Computed values

Compound, Symmetry, Theory, Magnetic moment per atom [μB per atom]
GaMnNi₄, "C2/m, monoclinic", DFT (r2SCAN), 0.00
CFePdSc₂, "P4/mmm, tetragonal", DFT (r2SCAN), 0.00
WFe4Ge, Imma, DFT (r2SCAN), 0.00
BiGe₂La₅, "I4/mcm, tetragonal", DFT (r2SCAN), 0.46
F₆MnTl₂Zn, "Fm-3m, cubic", r2SCAN+U, 0.00
Li4FeTaO6, C2, r2SCAN+U, 0.00
CaNiMoO(PO4)2, Pnma, r2SCAN+U, 0.00
FeI₆Mn₂, "C2/m, monoclinic", r2SCAN+U+rVV10, 0.00
Br₆CuRa₂, "P2₁/c, monoclinic", r2SCAN+U+rVV10, 0.11
BaRu2O6, Pbam, DFT (r2SCAN), 0.00
MnPd10, C2/m, DFT (r2SCAN), 0.70
Al₂Gd₂O₇Sr, "I4/mmm, tetragonal", DFT (r2SCAN), 0.00